When monoclinic LaAgSe2 (Pm, No. 6) is calculated with r2SCAN+rVV10, the silver electric field gradient (V_zz) is 16.7 ×10²¹ V/m², the (V_xx − V_yy)/V_zz at the Ag site is 0.21, the lanthanum electric field gradient (V_zz) is -2.93 ×10²¹ V/m², the (V_xx − V_yy)/V_zz at the La site is 0.30, the La quadrupolar coupling constant C_Q (absolute value) is 14.6 MHz and the frequency of the uppermost La NQR line is 3.10 MHz.
We ran r2SCAN+rVV10 on trigonal RbNaZrCl6 (P-31c, No. 163) and found that its chlorine electric field gradient (V_zz) is 5.94 ×10²¹ V/m², its (V_xx − V_yy)/V_zz at the Cl site is 0.11, its Cl quadrupolar coupling constant C_Q (absolute value) is 11.7 MHz and its frequency of the uppermost Cl NQR line is 5.88 MHz.
When tetragonal Sc5Ga2Si (I4/mcm, No. 140) is calculated with r²SCAN, the gallium electric field gradient (V_zz) is -4.33 ×10²¹ V/m², the (V_xx − V_yy)/V_zz at the Ga site is 0.94, the Ga quadrupolar coupling constant C_Q (absolute value) is 17.9 MHz, the frequency of the uppermost Ga NQR line is 10.2 MHz, the silicon electric field gradient (V_zz) is 0.76 ×10²¹ V/m² and the (V_xx − V_yy)/V_zz at the Si site is 0.00.
We ran r²SCAN on VPd9Sb2 (P4/mmm) and found that its vanadium electric field gradient (V_zz) is -2.33 ×10²¹ V/m², its (V_xx − V_yy)/V_zz at the V site is 0.00, its V quadrupolar coupling constant C_Q (absolute value) is 2.93 MHz, its frequency of the uppermost V NQR line is 0.629 MHz, its antimony electric field gradient (V_zz) is 1.47 ×10²¹ V/m² and its (V_xx − V_yy)/V_zz at the Sb site is 0.00.
We ran r2SCAN+U+rVV10 on orthorhombic VOI (Pmmn, No. 59) and found that its vanadium electric field gradient (V_zz) is 6.00 ×10²¹ V/m², its (V_xx − V_yy)/V_zz at the V site is 0.65, its V quadrupolar coupling constant C_Q (absolute value) is 7.55 MHz, its frequency of the uppermost V NQR line is 1.55 MHz, its oxygen electric field gradient (V_zz) is 1.59 ×10²¹ V/m² and its (V_xx − V_yy)/V_zz at the O site is 0.59.
We ran r²SCAN on tetragonal Sc5Ru4Zn (P4/mmm, No. 123) and found that its zinc electric field gradient (V_zz) is -2.04 ×10²¹ V/m², its (V_xx − V_yy)/V_zz at the Zn site is 0.00, its Zn quadrupolar coupling constant C_Q (absolute value) is 6.02 MHz and its frequency of the uppermost Zn NQR line is 1.80 MHz.
When orthorhombic MgPdZn (Cmcm, No. 63) is calculated with r²SCAN, the magnesium electric field gradient (V_zz) is 0.98 ×10²¹ V/m², the (V_xx − V_yy)/V_zz at the Mg site is 0.41, the Mg quadrupolar coupling constant C_Q (absolute value) is 4.73 MHz, the frequency of the uppermost Mg NQR line is 1.38 MHz, the palladium electric field gradient (V_zz) is -4.15 ×10²¹ V/m² and the (V_xx − V_yy)/V_zz at the Pd site is 0.49.
We ran r²SCAN on Na3BiSiO4(CO3) (P21/m) and found that its carbon electric field gradient (V_zz) is 4.11 ×10²¹ V/m² and its (V_xx − V_yy)/V_zz at the C site is 0.10.
When monoclinic K2InBiO (P2_1/m, No. 11) is calculated with r2SCAN+rVV10, the indium electric field gradient (V_zz) is -14.5 ×10²¹ V/m², the (V_xx − V_yy)/V_zz at the In site is 0.48, the In quadrupolar coupling constant C_Q (absolute value) is 270 MHz, the frequency of the uppermost In NQR line is 44.2 MHz, the bismuth electric field gradient (V_zz) is -27.8 ×10²¹ V/m² and the (V_xx − V_yy)/V_zz at the Bi site is 0.07.
When tetragonal Ti4NbMn5 (P4/mmm, No. 123) is calculated with r²SCAN, the niobium electric field gradient (V_zz) is -0.87 ×10²¹ V/m², the (V_xx − V_yy)/V_zz at the Nb site is 0.00, the Nb quadrupolar coupling constant C_Q (absolute value) is 6.75 MHz and the frequency of the uppermost Nb NQR line is 1.12 MHz.
We ran r2SCAN+rVV10 on orthorhombic PbO (Fmm2, No. 42) and found that its lead electric field gradient (V_zz) is -45.3 ×10²¹ V/m², its (V_xx − V_yy)/V_zz at the Pb site is 0.15, its oxygen electric field gradient (V_zz) is 2.10 ×10²¹ V/m², its (V_xx − V_yy)/V_zz at the O site is 0.13, its O quadrupolar coupling constant C_Q (absolute value) is 1.30 MHz and its frequency of the uppermost O NQR line is 0.388 MHz.
When orthorhombic La3Au2N (Cmcm, No. 63) is calculated with r²SCAN, the nitrogen electric field gradient (V_zz) is -0.31 ×10²¹ V/m², the (V_xx − V_yy)/V_zz at the N site is 0.85, the N quadrupolar coupling constant C_Q (absolute value) is 0.153 MHz and the frequency of the uppermost N NQR line is 0.147 MHz.
We ran r2SCAN+rVV10 on rhombohedral Y7BBr12 (R-3, No. 148) and found that its boron electric field gradient (V_zz) is 0.10 ×10²¹ V/m², its (V_xx − V_yy)/V_zz at the B site is 0.00, its B quadrupolar coupling constant C_Q (absolute value) is 0.098 MHz and its frequency of the uppermost B NQR line is 0.049 MHz.
We ran r²SCAN on Nb3V8Sb (P3m1) and found that its antimony electric field gradient (V_zz) is -0.09 ×10²¹ V/m², its (V_xx − V_yy)/V_zz at the Sb site is 0.00, its Sb quadrupolar coupling constant C_Q (absolute value) is 1.19 MHz and its frequency of the uppermost Sb NQR line is 0.358 MHz.
When Li2BeCl4 (Pnma) is calculated with r²SCAN, the beryllium electric field gradient (V_zz) is -0.071 ×10²¹ V/m², the (V_xx − V_yy)/V_zz at the Be site is 0.46, the Be quadrupolar coupling constant C_Q (absolute value) is 0.091 MHz and the frequency of the uppermost Be NQR line is 0.047 MHz.
We ran r2SCAN+rVV10 on triclinic C13H11CuN3O2S (P-1, No. 2) and found that its copper electric field gradient (V_zz) is -14.9 ×10²¹ V/m², its (V_xx − V_yy)/V_zz at the Cu site is 0.07, its Cu quadrupolar coupling constant C_Q (absolute value) is 79.4 MHz, its frequency of the uppermost Cu NQR line is 39.7 MHz, its sulfur electric field gradient (V_zz) is 21.3 ×10²¹ V/m² and its (V_xx − V_yy)/V_zz at the S site is 0.06.